First-principles data

Compound	Symmetry	Case	Method	Remark	Result
Hf3V	Cmcm	-	r2SCAN	-	DOS near EF (about ±0.2 eV) 1.166 states/eV per atom
tetragonal Co2 Ni1 Ta1	P4/mmm	-	SOGGA11	-	orbital part of the moment on the most strongly magnetic element 0.016 μB
tetragonal Ca1 Mn2 P2	I4/mmm	-1% biaxial strain in the (001) plane	MACE-MPA-0 (machine-learned potential)	-	total energy per atom referenced to zero strain 2.112 meV per atom; mean in-plane stress σ∥ (positive = tensile) -2.283 GPa
monoclinic C10H4Cl2N4Se4	P2_1/c	-	HSE06+D3	doubtful	electron band mass 0.85 mₑ